Simulation summary

With r²SCAN+rVV10, we obtain for triclinic ordered AuTlI1.5Br2.5 (P1) a mean distance from I to its nearest neighbour of 2.619 Å.